Calculated properties

crystal & space group & case & functional & result \\
\hline
monoclinic ZrO2 & P21/c & nitrogen-on-oxygen substitution next to a gallium-on-zirconium substitution (N_O–Ga_Zr), net charge +3, oxygen site of coordination number 3, defect symmetry C1 & DFT-r2SCAN & defect bond length d_N-O (shortest) 1.299 angstrom; total magnetic moment (spin contribution) 1 μ_B \\
C-type Y2O3 & - & silicon-on-yttrium substitution next to a nitrogen-on-oxygen substitution (Si_Y–N_O), q = +3, point group C1 & RPBE at r2SCAN's lattice & bond length r(N–O) in the defect centre 1.409 angstrom; mean separation of the defect's silicon atom from 3 neighbouring oxygen atoms 1.662 angstrom \\
zircon-type HfSiO4 & - & nitrogen-on-oxygen substitution next to an aluminum-on-silicon substitution (N_O–Al_Si), q = +3, point group C1 & HSE06 at r2SCAN's lattice & bond length r(N–O) in the defect centre 1.150 angstrom \\
cubic In2O3 & - & nitrogen-on-oxygen substitution (N_O), q = +3, point group C1 & DFT-r2SCAN & bond length r(N–O) in the defect centre 1.271 angstrom; total magnetic moment (spin contribution) 2 μ_B \\